We ran DFT-PBEsol on trigonal LaAl2Si2 (P-3m1) and found that its square-wire resistivity ρ (w = 8 nm, T = 300 K) is 25.6 μΩ cm.
We ran DFT-PBEsol on hexagonal Sc2TeSe (P-6m2) and found that its square-wire resistivity ρ (w = 8 nm, T = 300 K) is 53.9 μΩ cm.
When rock-salt PaP is calculated with DFT-PBEsol, the square-wire resistivity ρ (w = 8 nm, T = 300 K) is 18.5 μΩ cm.
We ran DFT-PBEsol on cubic MgPdBi (F-43m) and found that its square-wire resistivity ρ (w = 8 nm, T = 300 K) is 22.6 μΩ cm.
We ran DFT-PBEsol on hexagonal BaPtSb (P-6m2) and found that its square-wire resistivity ρ (w = 8 nm, T = 300 K) is 49.6 μΩ cm.
When tetragonal GaZr2GeTe2 (P-4m2) is calculated with DFT-PBEsol, the square-wire resistivity ρ (w = 8 nm, T = 300 K) is 47.7 μΩ cm.
When trigonal LaMgSiAs (P-3m1) is calculated with DFT-PBEsol, the square-wire resistivity ρ (w = 8 nm, T = 300 K) is 41.2 μΩ cm.
When tetragonal ThRhIn5 (P4/mmm) is calculated with DFT-PBEsol, the square-wire resistivity ρ (w = 8 nm, T = 300 K) is 23.7 μΩ cm.
We ran DFT-PBEsol on hexagonal NbAu2 (P6/mmm) and found that its square-wire resistivity ρ (w = 8 nm, T = 300 K) is 12.0 μΩ cm.
When cubic Lu2IrPd (Fm-3m) is calculated with DFT-PBEsol, the square-wire resistivity ρ (w = 8 nm, T = 300 K) is 13.9 μΩ cm.
We ran DFT-PBEsol on cubic Li4H (Pm-3m) and found that its square-wire resistivity ρ (w = 8 nm, T = 300 K) is 51.8 μΩ cm.
We ran DFT-PBEsol on hexagonal LiRe2Rh3 (P-6m2) and found that its square-wire resistivity ρ (w = 8 nm, T = 300 K) is 16.1 μΩ cm.